First-principles data

At the RPA on RPBE's orbitals, for r²SCAN's lowest face level, CaO shows a γ_RPA of 0.85 J m-2.